Simulation summary

crystal  symmetry  system  theory  surface energy per unit area [J m⁻²]
NbFeSn  F-43m  (110) face  r2SCAN  1.93